Lu4BiSbS4 (P4/mmm), on the lattice of Gd4BiSbS4; PBEsol; density of states within about 0.2 eV of the Fermi level: 0.464 states/eV per atom
CoCsS2 (R3m, no. 160), fixed CsIrS2 cell; PBEsol; bulk modulus: 45 GPa
PrCsS2 (R-3m, no. 166), under 1 GPa pressure; r²SCAN; net magnetic moment: 0.50 μB per atom
Rh5Co3 (P4/mmm, no. 123); TASK; density of states within about 0.2 eV of the Fermi level: 1.021 states/eV per atom; spin polarisation near the Fermi level: -29.42 %; largest spin moment on one atom: 2.223 μB
In4PtIrBa2 (Amm2, no. 38); BLYP (remark: doubtful: it includes the strain energy of another functional's geometry); formation energy: -0.53 eV per atom
Cu6RuNi (P4/mmm, no. 123); PBEsol; calculated band gap: 0.00 eV
CdBa2O3 (I4/mmm, no. 139); PBEsol; elastic Debye temperature: 269.1 K
TaW3Ir2 (Cmmm); MACE-MPA-0 (machine-learned potential); volume: 15.8 Å³ per atom
C10H6Tl2F4N4 (C2/m, no. 12), under 4 GPa pressure; HSE06+D3(BJ); volume: 10.5 Å³ per atom
Co2W (Fd-3m, no. 227), FM; PBEsol; net magnetic moment: 0.11 μB per atom
CoRu3MoTi3 (P4mm, no. 99), +2% (100) biaxial strain; HSE06 (remark: doubtful); volume: 14.5 Å³ per atom
Nb4W (C2/m, no. 12); LDA; density of states within about 0.2 eV of the Fermi level: 1.199 states/eV per atom
ScRhGeAl4 (P4/mmm); r²SCAN; calculated band gap: 0.00 eV
NiCo4 (Immm, no. 71); PBEsol; density of states within about 0.2 eV of the Fermi level: 1.103 states/eV per atom; spin polarisation near the Fermi level: -72.81 %; largest spin moment on one atom: 1.624 μB
SnPb2SrTe3S (Pm, no. 6), fixed CaPb2SnTe3S cell; LDA; calculated band gap: 0.70 eV
Ge3Si4 (R-3m, no. 166); HSE06 (remark: doubtful: it includes the strain energy of another functional's geometry); formation energy: 0.48 eV per atom